According to AM05, MgCN2 [R-3m] (+0.75% shear strain between [11-20] and [1-100]) has an E_strain of 0.100 meV per atom and a shear stress of 0.379 GPa.